* MgGa2Al2 (I4/mmm), (100) surface, 6.2 Å film: HISS mean density of states in a window of roughly ±0.2 eV centred on EF 0.300 states/eV per atom
* Ag3O4 (P21/c), (010) surface, 4.6 Å film: DFT (PBEsol) mean density of states in a window of roughly ±0.2 eV centred on EF 0.865 states/eV per atom
* Au5CuBi4, (110) film, about 12 Å thick, with P for the outermost Bi: DFT (PBEsol) mean density of states in a window of roughly ±0.2 eV centred on EF 0.408 states/eV per atom
* Ir2CuAl4 (R-3m), (10-11) surface, 10.8 Å film: HSE06 hybrid DFT mean density of states in a window of roughly ±0.2 eV centred on EF 0.287 states/eV per atom
* YNiIn (P-62m), (10-10) surface, 6.4 Å film: EV93 (remark: doubtful) mean density of states in a window of roughly ±0.2 eV centred on EF 1.088 states/eV per atom
* V4C3 (R-3m), (11-20) surface, 4.3 Å film: DFT-LDA mean density of states in a window of roughly ±0.2 eV centred on EF 0.750 states/eV per atom
* GdBi (Fm-3m): WC (remark: doubtful: the average over energy may be far from the value at the Fermi level itself, and can even change the other way) mean density of states in a window of roughly ±0.2 eV centred on EF 0.233 states/eV per atom, near-EF spin polarization -26.96 %
* Sc5Fe (C2/m), (100) surface, 5.1 Å film: DFT (PBEsol) mean density of states in a window of roughly ±0.2 eV centred on EF 1.568 states/eV per atom
* V2Mn3Al (P4/mmm): WC (remark: doubtful) mean density of states in a window of roughly ±0.2 eV centred on EF 0.754 states/eV per atom, near-EF spin polarization -24.62 %, largest atomic spin magnetic moment 2.009 μB
* Au8Ag3 (C2/m), (100) surface, 4.4 Å film: DFT (PBEsol) mean density of states in a window of roughly ±0.2 eV centred on EF 0.287 states/eV per atom
* La3IrAu (Cmcm): r²SCAN+SOC mean density of states in a window of roughly ±0.2 eV centred on EF 0.830 states/eV per atom
* YbAu2Si2 (I4/mmm), (100) surface, 6.4 Å film: HSE03 (remark: doubtful) mean density of states in a window of roughly ±0.2 eV centred on EF 0.319 states/eV per atom
* CoNiSn4 (R-3m), (11-20) surface, 6.5 Å film: HSE06 hybrid DFT (remark: doubtful) mean density of states in a window of roughly ±0.2 eV centred on EF 0.494 states/eV per atom
* NbV6Mo2 (C2/m), (001) surface, 8.7 Å film: r2SCAN meta-GGA mean density of states in a window of roughly ±0.2 eV centred on EF 1.319 states/eV per atom
* Ti3Zn2O (P4132), (001) surface, 8.4 Å film: WC mean density of states in a window of roughly ±0.2 eV centred on EF 0.883 states/eV per atom
* Mg2In7 (P-31m), (0001) surface, 7.3 Å film: r²SCAN+SOC (remark: doubtful: the k-mesh, or the interpolation on it, may be too coarse) mean density of states in a window of roughly ±0.2 eV centred on EF 0.464 states/eV per atom